Mg1 Te1 (R-3m, no. 166)
functional: DD-r2SCANH
calculated E_g^dir: 3.619 eV
measured: Mg1 Te1 (zincblende, F-43m): band gap 3.4 eV (direct, low temperature)

MgHg3ZnTe5 (R3m), at 4.5 GPa
functional: HISS
calculated E_g^dir: 1.174 eV